Computed values

compound; symmetry; case; functional; remark; result; experimental value
Al2NP; P3m1, No. 156; -; DFT (PBE); -; calculated gap between filled and empty levels 0.000 eV; -
PtInAl; F-43m, No. 216; -; DFT-LDA; doubtful; density of states within about 0.4 eV of the Fermi level 0.423 states/eV per atom; -
orthorhombic PdS2; -; two-dimensional crystal, thickness 1 layer; rVV10; -; cleavage energy 0.5 J/m2; -
Ga2AlP3; P3m1, No. 156; -; DFT-LDA; -; calculated band gap 1.4 eV; -
Fe4Co; C2/m; -; MEAM (force field); -; volume 12 Å³/atom; -
Pt2GeSi; Pmma; (100) surface, 7.4 Å film; DFT (PBEsol); -; "mean distance to the nearest neighbour 2.456 Å; distance between the film's outermost nuclei 5.179 Å; shortest distance between two atoms 2.449 Å"; -
MgSnCTe; -; film, in (11-20) orientation,, ca. 8 Å thick, in the ordered crystal's own setting; DFT (PBE); -; ionization energy 4.5 eV; -
TaW; -; film, in (010) orientation,, ~12 Å thick ({110} of the parent cubic lattice); DFT-LDA; -; calculated band gap 0.0 eV; -
AlN; Fm-3m; -; DFT-LDA; -; "longitudinal speed of sound in a polycrystal 11.80 km/s; transverse speed of sound in a polycrystal 7.565 km/s; elastic Debye temperature 1236 K"; AlN (P63mc): longitudinal speed of sound = 11 km/s, transverse speed of sound = 6360 m/s, Debye temperature = 1000 K (calorimetric, Debye fit to Cp over wide temperature range)
Zr2Hf2CN3; I4/mmm; -; DFT (PBEsol); -; "density 10.44 g/cm³; mean distance to the nearest neighbour 2.265 Å; lattice constant a 4.550 Å; lattice constant c 9.117 Å; mean distance from N to its 6 nearest neighbours 2.280 Å; mean distance from C to its 6 nearest neighbours 2.266 Å"; -
MgNiH2; P4/mmm, No. 123; neutral point defect Vac_{H}, biaxially strained by +1% in the (001) plane (ordered-cell indices), supercell of 32 atoms; vdW-DF-cx; -; density of states within about 0.4 eV of the Fermi level 0.174 states/eV per atom; -
CdO; F-43m; (110) surface, 7.2 Å film; DFT (PBEsol); -; ionization energy 5.8 eV; -